Calculated properties

Task: estimate the LDA on r2SCAN+rVV10 geometries result for an MFM capacitor at V = 0 (film: Pca21 Hf0.5Zr0.5O2 (001), both electrodes: W (110)) (8 cation planes thick, ordered alloy, bcc W strained to fit the film, abrupt single-domain model, polarization counted from cubic fluorite, with Hf in place of all the outermost cations at its top interface, at the top electrode) (remark: the same calculation in r2SCAN+rVV10 missed its lab check; includes any change in the interface's bonding).
Answer: switching-induced shift of the electron injection barrier (P away from minus toward the electrode) -0.46 eV

Q: What does ωB97M-V/C-PCM//B3LYP-D4 give for HF2⁻-mediated Si–N bond scission in the SiBN model cluster SiF3-NHBH2 in water (microsolvated by 3 extra waters, 1 mol/L etchant, associative route) (remark: this method missed its lab check; the change with temperature is unreliable; ωB97M-V's Si-N barriers are far below those from measured etch rates)?
A: The common logarithm of the transition-state theory (TST) rate per bond per second in 1 molar etchant at 80 °C is 4.9.